* a single Cu adatom on two layers of pseudomorphic Ag on Mo(110): transition-state theory on r2SCAN+rVV10 (remark: not checked against measurements; probably depends on the cell's size; the added element's arrangement is assumed) single-path hopping rate in the most favorable direction at 25 °C 1.8e+07 s⁻¹, single-path hopping rate in the most favorable direction at 100 °C 2e+08 s⁻¹, single-path hopping rate in the most favorable direction at 250 °C 3.2e+09 s⁻¹, single-path hopping rate in the most favorable direction at 400 °C 1.5e+10 s⁻¹
* single Cu adatom on Cu(111) under 1.5% biaxial compressive strain: transition-state theory on PBEsol with r2SCAN+rVV10's prefactor (remark: not checked against measurements; only a scale, as the barrier is under 3 kT) single-path hopping rate in the most favorable direction at 25 °C 2.5e+11 s⁻¹, single-path hopping rate in the most favorable direction at 100 °C 3.7e+11 s⁻¹, single-path hopping rate in the most favorable direction at 250 °C 6e+11 s⁻¹, single-path hopping rate in the most favorable direction at 400 °C 7.8e+11 s⁻¹
* Ge/Ru(0001) (single adatom): transition-state theory on RPBE with r2SCAN+rVV10's prefactor (remark: the same calculation in r2SCAN+rVV10 missed its lab check on barriers) single-path hopping rate in the most favorable direction at 25 °C 1.2e+09 s⁻¹, single-path hopping rate in the most favorable direction at 100 °C 5.8e+09 s⁻¹, single-path hopping rate in the most favorable direction at 250 °C 3.5e+10 s⁻¹, single-path hopping rate in the most favorable direction at 400 °C 9.4e+10 s⁻¹
* isolated Cu adatom on one Ta layer pseudomorphic with W(110): transition-state theory on RPBE with r2SCAN+rVV10's prefactor (remark: not checked against measurements; the added element's arrangement is assumed) single-path hopping rate in the most favorable direction at 25 °C 7.6e+07 s⁻¹, single-path hopping rate in the most favorable direction at 100 °C 5.2e+08 s⁻¹, single-path hopping rate in the most favorable direction at 250 °C 4.7e+09 s⁻¹, single-path hopping rate in the most favorable direction at 400 °C 1.6e+10 s⁻¹
* a single Fe adatom on Co(0001): transition-state theory on r2SCAN+rVV10 with RPBE's prefactor (remark: this method missed its lab check on barriers; only a scale, as the barrier is under 3 kT) single-path hopping rate in the most favorable direction at 250 °C 2.2e+11 s⁻¹, single-path hopping rate in the most favorable direction at 400 °C 3.8e+11 s⁻¹
* a single Ag adatom on Ir(111): transition-state theory on PBEsol with r2SCAN+rVV10's prefactor (remark: the same calculation in r2SCAN+rVV10 missed its lab check on barriers; only a scale, as the barrier is under 3 kT) single-path hopping rate in the most favorable direction at 250 °C 1e+11 s⁻¹, single-path hopping rate in the most favorable direction at 400 °C 1.8e+11 s⁻¹
* isolated Ru adatom on one Mo layer pseudomorphic with Ta(110): transition-state theory on RPBE with r2SCAN+rVV10's prefactor (remark: not checked against measurements; the added element's arrangement is assumed) single-path hopping rate in the most favorable direction at 25 °C 8.9 s⁻¹, single-path hopping rate in the most favorable direction at 100 °C 1800 s⁻¹, single-path hopping rate in the most favorable direction at 250 °C 760000 s⁻¹, single-path hopping rate in the most favorable direction at 400 °C 2.2e+07 s⁻¹
* lone Ru adatom on F/Si(111) with every first-layer Si atom bearing one F: transition-state theory on rev-vdW-DF2 (remark: the same calculation in r2SCAN+rVV10 missed its lab check on barriers; it lies within the top layers, so is no ordinary adatom; an idealized termination; the prefactor is assumed, and may be tenfold off) single-path hopping rate in the most favorable direction at 25 °C 2.8e-18 s⁻¹, single-path hopping rate in the most favorable direction at 100 °C 4.4e-12 s⁻¹, single-path hopping rate in the most favorable direction at 250 °C 5.6e-05 s⁻¹, single-path hopping rate in the most favorable direction at 400 °C 0.51 s⁻¹